Task: estimate the r²SCAN result for a neutral Ba-site vacancy (VBa) (12-fold site) in Ba₆RhSb₂ (space group P31m) (27-site supercell, all Δμ = 0 relative to the elemental phases) (remark: doubtful: it includes the strain energy of another functional's geometry).
Answer: formation enthalpy 0.06 eV